Formula  Method  Remark  Result
Fm-3m RbH(100) on P21/c As2Se3(010)  r2SCAN+rVV10  -  separation work 0.357 J/m^2; minimum interfacial distance 2.66 Å; interface dipole potential -1.85 eV
TaN-terminated ε-TaN-structured tantalum nitride (0001) with an osmium(0001) overlayer  r2SCAN+rVV10  -  ideal work of separation (W$_{sep}$) 3.10 J/m^2; W$_{adh}$ (upper limit 2 × metal surface energy) 3.10 J/m^2; θ$_c$ 98.6 degrees; equilibrium interfacial distance d$_0$ 2.03 Å
lead chlorofluoride (001)/praseodymium oxychloride (001) interface  r2SCAN+rVV10  -  separation work 0.652 J/m^2; minimum interfacial distance 3.07 Å; interface dipole potential -0.348 eV
cubic copper(I) iodide (110)/silicon carbide (110) (F$\bar{4}$3m) interface  r2SCAN+rVV10  -  separation work 1.12 J/m^2; minimum interfacial distance 1.94 Å; interface dipole potential -0.798 eV
lanthanum oxide (0001) with a rhodium(111) overlayer  r2SCAN+rVV10  this method failed a lab check: a work of adhesion's change between two substrates  ideal work of separation (W$_{sep}$) 1.36 J/m^2; W$_{adh}$ (upper limit 2 × metal surface energy) 1.36 J/m^2; θ$_c$ 119 degrees
dicalcium silicate (100)/calcium orthogermanate (100) interface  r2SCAN+rVV10  -  separation work 2.18 J/m^2; minimum interfacial distance 2.42 Å; interface dipole potential 0.233 eV
F-43m GaAs(100) on P4/nmm Bi2OS2(001)  r2SCAN+rVV10  -  separation work 0.561 J/m^2; minimum interfacial distance 2.78 Å; interface dipole potential 0.608 eV
copper gallium sulfide (110)/calcium fluoride (110) interface  r2SCAN+rVV10  -  separation work 0.771 J/m^2; minimum interfacial distance 1.91 Å; interface dipole potential 2.01 eV
LaGa$_2$(0001)/beryllium oxide (10$\bar{1}$0) interface  r2SCAN+rVV10  this method failed a lab check: work of separation  separation work 0.933 J/m^2
aluminum(100)/calcium sulfide (100) interface, lattice match 2  r2SCAN+rVV10  this method failed a lab check: work of separation  separation work 0.508 J/m^2
gallium antimonide (110)/Ba$_4$Ta$_2$O$_9$(10$\bar{1}$0) interface  r2SCAN+rVV10  -  separation work 0.602 J/m^2; minimum interfacial distance 1.92 Å; interface dipole potential 2.31 eV
K$_2$Pt(111)/hexagonal molybdenum ditelluride (0001) interface  r2SCAN+rVV10  -  separation work 0.292 J/m^2; minimum interfacial distance 3.40 Å; interface dipole potential -1.33 eV
rutile-structured germanium dioxide (110) with a copper(001) overlayer  r2SCAN+rVV10  this method failed a lab check: a work of adhesion's change between two substrates  ideal work of separation (W$_{sep}$) 1.54 J/m^2; W$_{adh}$ (upper limit 2 × metal surface energy) 1.54 J/m^2; θ$_c$ 104 degrees
sodium fluoride (100)/rubidium fluoride (100) interface  r2SCAN+rVV10  -  separation work 0.257 J/m^2; minimum interfacial distance 2.43 Å; interface dipole potential 0.580 eV
bismuth oxychloride (001)/palladium disulfide (001) interface  r2SCAN+rVV10  -  separation work 0.377 J/m^2; minimum interfacial distance 3.30 Å; interface dipole potential 0.0819 eV
Fm-3m SrO(100) on I4/m CsAgO(110), fit 2  r2SCAN+rVV10  -  separation work 0.602 J/m^2; minimum interfacial distance 2.57 Å; interface dipole potential 0.939 eV
t-ZrO$_2$(100)/lutetium oxide (110) interface  r2SCAN+rVV10  -  separation work 3.37 J/m^2; minimum interfacial distance 2.09 Å; interface dipole potential 0.563 eV
Ta$_2$AlC(0001)/gallium antimonide (110) interface  r2SCAN+rVV10  this method failed a lab check: work of separation  separation work 2.72 J/m^2
BaNb$_4$O$_6$(001)/Ni$_3$Sn$_4$(001) interface, lattice match 2  r2SCAN+rVV10  -  separation work 1.14 J/m^2; minimum interfacial distance 2.08 Å; Φ(BaNb$_4$O$_6$) − Φ(Ni$_3$Sn$_4$) -0.984 eV
scandium disilicate (010)/InSiTe$_3$(0001) interface  r2SCAN+rVV10  -  separation work 0.383 J/m^2; minimum interfacial distance 3.06 Å; interface dipole potential 0.0986 eV
Ti$_2$AlC(0001)/barium stannate (110) interface  r2SCAN+rVV10  this method failed a lab check: work of separation  separation work 5.18 J/m^2
lanthanum hexaboride (111)/PtIn$_2$(111) interface  r2SCAN+rVV10  -  separation work 1.16 J/m^2; minimum interfacial distance 2.32 Å; Φ(LaB$_6$) − Φ(PtIn$_2$) -0.488 eV
hexagonal boron nitride (0001)/ε-GaSe(0001) interface  r2SCAN+rVV10  -  separation work 0.292 J/m^2; minimum interfacial distance 3.47 Å; interface dipole potential -0.186 eV
Ca$_4$As$_2$O(001)/Ca$_4$Sb$_2$O(001) interface  r2SCAN+rVV10  -  separation work 1.31 J/m^2; minimum interfacial distance 3.01 Å; interface dipole potential -0.608 eV